Relaxed structures from a DFT study of Ti on Ga's site at the As core of the Lomer edge dislocation in GaAs (F-43m)

They can include metastable forms and reference structures, such as a clean host or a free molecule. Learned potentials proposed many of the starting structures, and made any amorphous part.

The defect in the dipole's cell (As280Ga279Ti, net moment 1 μB), relaxed in r2SCAN:
560
Lattice="19.9079 -20.1493 -2.0116 19.9108 20.1493 1.9971 0 0 16.0337" pbc="T T T"
Ga 19.951 -18.005 -0.008
As 22.046 -16.567 -0.009
As 18.075 -16.513 -0.008
Ga 24.434 -12.284 -0.01
Ga 20.444 -12.25 -0.009
Ga 16.55 -12.144 -0.007
Ga 12.641 -11.978 -0.018
As 26.513 -10.884 -0.01
As 18.535 -10.754 -0.007
As 22.456 -10.812 -0.009
As 10.615 -10.685 -0.001
As 14.646 -10.675 -0.013
Ga 8.633 -6.678 -0.002
Ga 12.597 -6.677 -0.004
Ga 16.498 -6.565 -0.004
Ga 20.368 -6.476 -0.008
Ga 24.378 -6.468 -0.009
Ga 28.468 -6.377 -0.01
Ga 32.582 -6.378 -0.011
As 10.614 -5.365 -0.004
As 6.728 -5.226 -0.003
As 14.503 -5.227 -0.004
As 18.355 -5.038 -0.006
As 22.318 -5.028 -0.008
As 26.357 -4.974 -0.009
As 34.693 -4.974 -0.011
As 30.525 -4.853 -0.01
Ga 9.398 -1.239 -0.004
Ga 11.833 -1.24 -0.004
Ga 5.554 -0.824 -0.002
Ga 15.677 -0.823 -0.007
Ga 1.541 -0.744 -0.001
Ga 19.69 -0.744 -0.008
Ga 23.725 -0.701 -0.01
Ga 37.325 -0.701 -0.015
Ga 27.817 -0.622 -0.013
Ga 33.234 -0.621 -0.014
As 30.525 4.308 1.942
As 19.555 -19.404 1.997
Ga 18.319 -15.101 1.997
Ga 22.269 -15.144 1.996
As 20.346 -13.673 1.996
As 24.354 -13.738 1.995
As 16.516 -13.52 1.998
Ga 18.531 -9.361 1.998
Ga 22.456 -9.367 1.995
Ga 26.501 -9.394 1.994
Ga 10.615 -9.338 2
Ga 14.625 -9.338 1.999
As 8.607 -8.022 2.001
As 12.623 -8.021 1.999
As 16.577 -7.937 1.998
As 20.471 -7.9 1.996
As 24.465 -7.929 1.995
As 28.512 -7.875 1.994
Ga 10.615 -4.031 2
Ga 6.845 -3.865 2.001
Ga 14.386 -3.865 1.999
Ga 18.16 -3.625 1.997
Ga 22.13 -3.596 1.996
Ga 26.222 -3.516 1.995
Ga 34.829 -3.516 1.993
Ga 30.525 -3.356 1.993
As 8.791 -2.513 2
As 12.439 -2.515 2
As 5.121 -2.216 2.003
As 16.11 -2.215 1.998
As 20.048 -2.148 1.997
As 24.058 -2.117 1.996
As 36.992 -2.117 1.991
As 28.224 -2.017 1.996
As 32.827 -2.017 1.994
Ga 8.183 1.908 2.002
Ga 13.048 1.908 1.998
Ga 4.055 2.096 2.003
Ga 17.177 2.096 1.996
Ga 21.19 2.143 1.995
Ga 25.129 2.203 1.992
Ga 35.923 2.204 1.987
Ga 28.802 2.69 1.981
Ga 32.249 2.691 1.982
As 10.616 3.106 2
As 6.241 3.466 2.002
As 14.991 3.466 1.998
As 19.095 3.582 1.997
As 23.066 3.635 1.995
As 26.768 3.931 1.989
As 34.284 3.932 1.987
Ga 8.601 7.718 2.001
Ga 12.632 7.717 2
Ga 16.707 7.865 1.998
Ga 20.698 7.899 1.996
Ga 24.591 8.005 1.994
Ga 28.5 8.172 1.98
As 10.617 9.243 2
As 14.629 9.265 1.999
As 18.685 9.336 1.998
As 22.606 9.395 1.994
As 26.494 9.474 1.987
Ga 24.644 13.584 1.996
Ga 16.764 13.681 2
Ga 20.773 13.673 1.997
As 18.823 15.122 1.998
As 22.786 15.111 1.997
Ga 19.951 -18.005 4.002
As 22.046 -16.567 4
As 18.075 -16.513 4.002
Ga 24.434 -12.284 4
Ga 20.444 -12.25 4.002
Ga 16.551 -12.144 4.004
Ga 12.642 -11.976 4.018
As 26.513 -10.884 3.998
As 18.536 -10.754 4.003
As 22.456 -10.812 4
As 10.615 -10.685 4.001
As 14.647 -10.674 4.011
Ga 8.633 -6.678 4.004
Ga 12.597 -6.677 4.002
Ga 16.498 -6.565 4.001
Ga 20.368 -6.476 4
Ga 24.378 -6.468 3.999
Ga 28.469 -6.376 3.998
Ga 32.582 -6.376 3.997
As 10.614 -5.365 4.004
As 6.728 -5.226 4.005
As 14.503 -5.226 4.003
As 18.355 -5.038 4
As 22.318 -5.028 4
As 26.357 -4.973 3.998
As 34.693 -4.974 3.996
As 30.525 -4.851 3.997
Ga 9.398 -1.239 4.004
Ga 11.833 -1.24 4.004
Ga 5.553 -0.824 4.007
Ga 15.677 -0.823 4.002
Ga 1.541 -0.743 4.008
Ga 19.691 -0.743 4.001
Ga 23.728 -0.698 3.999
Ga 37.323 -0.697 3.995
Ga 27.824 -0.606 3.998
Ga 33.228 -0.606 3.996
As 7.75 0.528 4.006
As 13.48 0.528 4.003
As 3.678 0.693 4.008
As 17.553 0.694 4.001
As 21.585 0.744 4
As 25.621 0.819 4
As 35.431 0.82 3.994
As 29.286 1.364 3.997
As 31.766 1.364 3.996
Ga 10.616 4.632 4.004
Ga 6.407 4.908 4.006
Ga 14.826 4.908 4.003
Ga 18.872 5.005 4.001
Ga 22.823 5.046 4
Ga 26.624 5.292 3.999
Ga 34.428 5.294 3.996
Ti 30.526 5.62 3.999
As 8.584 6.213 4.005
As 12.649 6.213 4.004
As 16.787 6.411 4.002
As 20.796 6.476 4.001
As 24.625 6.628 3.999
As 28.428 6.851 3.998
As 32.624 6.852 3.998
Ga 10.617 10.748 4.005
Ga 14.641 10.755 4.004
Ga 18.686 10.782 4.002
Ga 22.61 10.788 4
Ga 26.516 10.81 3.999
As 16.677 12.22 4.003
As 20.67 12.249 4.001
As 24.564 12.213 3.999
As 12.63 12.275 4.004
Ga 22.982 16.524 4.001
Ga 19.012 16.553 4.002
As 21.093 18.001 4.001
As 19.556 -19.406 6.006
Ga 18.293 -15.096 6.005
Ga 22.259 -15.143 6.004
As 20.33 -13.674 6.005
As 24.348 -13.738 6.003
As 16.479 -13.519 6.008
Ga 18.533 -9.36 6.007
Ga 22.456 -9.366 6.004
Ga 26.501 -9.393 6.002
Ga 10.615 -9.336 6.004
Ga 14.632 -9.326 6.012
As 8.606 -8.019 6.009
As 12.623 -8.019 6.007
As 16.583 -7.929 6.008
As 20.473 -7.899 6.005
As 24.465 -7.928 6.003
As 28.512 -7.875 6.002
Ga 10.615 -4.031 6.007
Ga 6.845 -3.865 6.009
Ga 14.386 -3.865 6.007
Ga 18.16 -3.625 6.004
Ga 22.13 -3.596 6.003
Ga 26.222 -3.516 6.001
Ga 34.829 -3.516 5.999
Ga 30.525 -3.356 6.001
As 8.791 -2.513 6.008
As 12.439 -2.515 6.008
As 5.121 -2.216 6.011
As 16.11 -2.215 6.006
As 20.048 -2.148 6.005
As 24.058 -2.117 6.003
As 36.992 -2.117 5.998
As 28.223 -2.017 6
As 32.827 -2.017 5.998
Ga 8.183 1.908 6.01
Ga 13.048 1.908 6.007
Ga 4.055 2.096 6.012
Ga 17.177 2.096 6.005
Ga 21.19 2.144 6.005
Ga 25.129 2.203 6.008
Ga 35.923 2.204 6.002
Ga 28.802 2.689 6.013
Ga 32.251 2.69 6.012
As 10.616 3.105 6.009
As 6.241 3.466 6.01
As 14.991 3.466 6.007
As 19.095 3.582 6.006
As 23.066 3.635 6.006
As 26.768 3.93 6.008
As 34.285 3.931 6.005
Ga 8.601 7.718 6.009
Ga 12.633 7.717 6.008
Ga 16.708 7.865 6.007
Ga 20.698 7.899 6.006
Ga 24.591 8.004 6.005
Ga 28.501 8.171 6.015
As 10.617 9.243 6.009
As 14.629 9.265 6.008
As 18.685 9.336 6.007
As 22.606 9.395 6.005
As 26.495 9.473 6.01
Ga 24.644 13.584 6.002
Ga 16.764 13.681 6.007
Ga 20.773 13.673 6.005
As 18.823 15.122 6.006
As 22.786 15.111 6.004
As 30.526 4.306 6.054
Ga 19.951 -18.005 8.01
As 22.044 -16.567 8.008
As 18.074 -16.513 8.009
Ga 20.441 -12.25 8.009
Ga 24.433 -12.284 8.007
Ga 16.547 -12.14 8.011
Ga 12.635 -11.97 8.015
As 26.512 -10.884 8.006
As 18.534 -10.754 8.011
As 22.455 -10.813 8.007
As 10.615 -10.672 8.013
As 14.643 -10.673 8.013
Ga 8.633 -6.676 8.013
Ga 12.597 -6.675 8.011
Ga 16.5 -6.561 8.011
Ga 20.368 -6.475 8.009
Ga 24.378 -6.468 8.006
Ga 28.469 -6.377 8.005
Ga 32.582 -6.377 8.004
As 10.615 -5.363 8.012
As 6.727 -5.225 8.013
As 14.503 -5.225 8.011
As 18.357 -5.035 8.01
As 22.319 -5.027 8.008
As 26.357 -4.974 8.005
As 34.693 -4.974 8.003
As 30.525 -4.853 8.004
Ga 9.398 -1.24 8.012
Ga 11.833 -1.24 8.012
Ga 5.554 -0.824 8.015
Ga 15.677 -0.824 8.01
Ga 1.541 -0.744 8.016
Ga 19.69 -0.744 8.009
Ga 23.725 -0.701 8.009
Ga 37.326 -0.701 8.004
Ga 27.816 -0.62 8.008
Ga 33.234 -0.622 8.007
As 7.75 0.527 8.014
As 13.48 0.528 8.011
As 3.678 0.693 8.017
As 17.553 0.693 8.009
As 21.584 0.743 8.009
As 25.619 0.813 8.01
As 35.432 0.815 8.005
As 29.286 1.34 8.012
As 31.771 1.343 8.012
Ga 10.616 4.632 8.013
Ga 6.403 4.909 8.015
Ga 14.83 4.908 8.011
Ga 18.882 5.006 8.01
Ga 22.848 5.052 8.009
Ga 26.678 5.306 8.01
Ga 34.375 5.307 8.007
As 8.582 6.213 8.014
As 12.651 6.212 8.012
As 16.793 6.411 8.011
As 20.811 6.475 8.01
As 24.663 6.629 8.009
As 28.516 6.836 8.018
As 32.536 6.836 8.017
Ga 10.617 10.748 8.013
Ga 14.641 10.755 8.012
Ga 18.686 10.782 8.011
Ga 22.609 10.789 8.009
Ga 26.51 10.821 8.011
As 16.677 12.22 8.011
As 20.669 12.25 8.01
As 24.559 12.219 8.008
As 12.63 12.275 8.012
Ga 22.982 16.524 8.008
Ga 19.012 16.553 8.01
As 21.093 18.001 8.009
Ga 30.526 5.574 8.06
As 19.555 -19.405 10.014
Ga 18.292 -15.096 10.014
Ga 22.258 -15.142 10.013
As 20.329 -13.673 10.013
As 24.347 -13.738 10.012
As 16.477 -13.518 10.015
Ga 18.532 -9.36 10.014
Ga 22.456 -9.367 10.012
Ga 26.501 -9.394 10.011
Ga 10.615 -9.329 10.017
Ga 14.63 -9.327 10.015
As 8.605 -8.016 10.018
As 12.624 -8.015 10.016
As 16.582 -7.929 10.015
As 20.472 -7.899 10.013
As 24.465 -7.929 10.01
As 28.512 -7.875 10.01
Ga 10.615 -4.031 10.017
Ga 6.845 -3.865 10.018
Ga 14.386 -3.865 10.016
Ga 18.16 -3.624 10.014
Ga 22.129 -3.597 10.013
Ga 26.219 -3.521 10.01
Ga 34.831 -3.522 10.009
Ga 30.525 -3.361 10.009
As 8.791 -2.513 10.017
As 12.439 -2.514 10.017
As 5.121 -2.216 10.02
As 16.109 -2.215 10.014
As 20.049 -2.148 10.014
As 24.057 -2.12 10.013
As 36.993 -2.119 10.008
As 28.221 -2.025 10.01
As 32.829 -2.026 10.009
Ga 8.183 1.908 10.019
Ga 13.049 1.908 10.015
Ga 4.054 2.096 10.021
Ga 17.178 2.097 10.014
Ga 21.19 2.144 10.013
Ga 25.127 2.204 10.013
Ga 35.925 2.205 10.008
Ga 28.791 2.676 10.016
Ga 32.263 2.679 10.015
As 10.616 3.106 10.017
As 6.24 3.466 10.019
As 14.991 3.466 10.015
As 19.096 3.583 10.014
As 23.067 3.635 10.013
As 26.769 3.93 10.012
As 34.284 3.932 10.01
As 30.526 4.269 10.04
Ga 8.601 7.718 10.018
Ga 12.633 7.717 10.016
Ga 16.709 7.864 10.015
Ga 20.701 7.899 10.014
Ga 24.595 8.008 10.013
Ga 28.506 8.178 10.013
As 10.617 9.243 10.017
As 14.629 9.265 10.016
As 18.687 9.336 10.015
As 22.608 9.395 10.013
As 26.498 9.475 10.014
Ga 24.642 13.588 10.012
Ga 16.764 13.681 10.015
Ga 20.773 13.673 10.014
As 18.823 15.122 10.014
As 22.784 15.113 10.013
Ga 19.95 -18.004 12.018
As 22.044 -16.566 12.017
As 18.074 -16.512 12.017
Ga 24.433 -12.284 12.016
Ga 20.441 -12.25 12.017
Ga 16.547 -12.14 12.018
Ga 12.635 -11.97 12.018
As 26.512 -10.884 12.015
As 18.534 -10.754 12.018
As 22.455 -10.812 12.016
As 10.615 -10.672 12.021
As 14.643 -10.673 12.017
Ga 8.633 -6.676 12.023
Ga 12.597 -6.676 12.021
Ga 16.5 -6.561 12.019
Ga 20.368 -6.476 12.017
Ga 24.378 -6.469 12.015
Ga 28.468 -6.378 12.014
Ga 32.582 -6.379 12.013
As 10.615 -5.363 12.022
As 6.727 -5.226 12.023
As 14.503 -5.226 12.021
As 18.357 -5.036 12.018
As 22.318 -5.029 12.017
As 26.356 -4.976 12.014
As 34.694 -4.977 12.013
As 30.525 -4.854 12.014
Ga 9.398 -1.24 12.021
Ga 11.833 -1.24 12.022
Ga 5.553 -0.824 12.024
Ga 15.677 -0.823 12.019
Ga 1.541 -0.744 12.025
Ga 19.69 -0.743 12.018
Ga 23.726 -0.7 12.016
Ga 37.324 -0.7 12.012
Ga 27.815 -0.625 12.015
Ga 33.234 -0.626 12.013
As 7.75 0.528 12.023
As 13.48 0.528 12.02
As 3.677 0.693 12.025
As 17.553 0.693 12.018
As 21.585 0.744 12.017
As 25.621 0.815 12.017
As 35.43 0.816 12.011
As 29.284 1.333 12.014
As 31.773 1.337 12.014
Ga 10.616 4.632 12.021
Ga 6.403 4.909 12.023
Ga 14.83 4.908 12.02
Ga 18.883 5.007 12.018
Ga 22.85 5.052 12.017
Ga 26.68 5.306 12.015
Ga 34.373 5.307 12.013
Ga 30.526 5.591 12.014
As 8.582 6.213 12.022
As 12.651 6.213 12.021
As 16.794 6.411 12.019
As 20.812 6.475 12.018
As 24.664 6.629 12.016
As 28.513 6.842 12.015
As 32.539 6.843 12.013
Ga 10.617 10.747 12.021
Ga 14.641 10.755 12.02
Ga 18.686 10.782 12.019
Ga 22.61 10.789 12.016
Ga 26.511 10.822 12.015
As 16.677 12.22 12.019
As 20.669 12.249 12.018
As 24.56 12.22 12.016
As 12.63 12.274 12.02
Ga 22.981 16.525 12.017
Ga 19.013 16.552 12.019
As 21.093 18.001 12.018
As 19.555 -19.406 14.021
Ga 18.293 -15.096 14.022
Ga 22.259 -15.143 14.021
As 20.33 -13.673 14.021
As 24.347 -13.738 14.02
As 16.479 -13.519 14.022
Ga 18.533 -9.36 14.022
Ga 22.456 -9.366 14.02
Ga 26.501 -9.394 14.019
Ga 10.615 -9.337 14.03
Ga 14.632 -9.327 14.019
As 8.606 -8.02 14.027
As 12.623 -8.019 14.025
As 16.583 -7.93 14.023
As 20.473 -7.899 14.021
As 24.465 -7.928 14.02
As 28.512 -7.875 14.019
Ga 10.615 -4.031 14.026
Ga 6.845 -3.865 14.027
Ga 14.386 -3.865 14.025
Ga 18.16 -3.626 14.023
Ga 22.129 -3.598 14.02
Ga 26.219 -3.522 14.019
Ga 34.831 -3.522 14.018
Ga 30.525 -3.362 14.019
As 8.791 -2.514 14.026
As 12.439 -2.515 14.026
As 5.121 -2.216 14.028
As 16.109 -2.215 14.023
As 20.048 -2.149 14.022
As 24.057 -2.12 14.02
As 36.993 -2.12 14.015
As 28.221 -2.026 14.019
As 32.829 -2.026 14.018
Ga 8.183 1.908 14.027
Ga 13.049 1.909 14.024
Ga 4.054 2.097 14.029
Ga 17.178 2.097 14.022
Ga 21.19 2.145 14.021
Ga 25.127 2.204 14.02
Ga 35.925 2.205 14.015
Ga 28.791 2.677 14.012
Ga 32.263 2.679 14.013
As 10.616 3.106 14.025
As 6.24 3.466 14.027
As 14.991 3.466 14.024
As 19.096 3.583 14.022
As 23.067 3.636 14.021
As 26.769 3.93 14.018
As 34.284 3.932 14.016
As 30.526 4.269 13.988
Ga 8.6 7.718 14.026
Ga 12.633 7.717 14.025
Ga 16.709 7.865 14.023
Ga 20.701 7.899 14.022
Ga 24.594 8.008 14.019
Ga 28.506 8.178 14.016
As 10.617 9.243 14.025
As 14.629 9.265 14.024
As 18.687 9.336 14.023
As 22.608 9.395 14.02
As 26.498 9.475 14.017
Ga 24.642 13.588 14.019
Ga 16.765 13.679 14.024
Ga 20.773 13.673 14.022
As 18.823 15.121 14.023
As 22.784 15.113 14.021
As 7.75 0.528 16.031
As 13.48 0.528 16.028
As 3.678 0.693 16.033
As 17.553 0.693 16.026
As 21.584 0.743 16.024
As 25.619 0.813 16.023
As 35.432 0.815 16.018
As 29.284 1.341 16.016
As 31.769 1.343 16.016
Ga 10.616 4.632 16.03
Ga 6.403 4.909 16.031
Ga 14.83 4.908 16.028
Ga 18.882 5.007 16.027
Ga 22.848 5.052 16.026
Ga 26.678 5.306 16.02
Ga 34.374 5.307 16.019
Ga 30.526 5.574 15.968
As 8.582 6.213 16.03
As 12.651 6.213 16.029
As 16.793 6.411 16.028
As 20.811 6.475 16.026
As 24.663 6.629 16.022
As 28.515 6.836 16.011
As 32.536 6.837 16.01
Ga 10.617 10.747 16.03
Ga 14.641 10.755 16.028
Ga 18.686 10.782 16.027
Ga 22.609 10.789 16.024
Ga 26.509 10.822 16.019
As 16.676 12.22 16.029
As 20.669 12.25 16.026
As 24.558 12.22 16.023
As 12.63 12.274 16.029
Ga 22.982 16.523 16.027
Ga 19.013 16.552 16.027
As 21.094 18 16.026
